Simulation summary

tetragonal CuIrMg4 (110) surface [P4/mmm], 9.1 Å thick film / vdW-DF / work function 3.6 eV